{"compound": "Na2 O3 Ru1", "space_group": "C2/m", "method": "PBE", "mean Ru–neighbor distance (6 nearest neighbors) [Å]": 2.047}
{"compound": "Nb1 O4 Ru1", "space_group": "P2₁/c", "method": "PBE", "mean Ru–neighbor distance (6 nearest neighbors) [Å]": 2.044}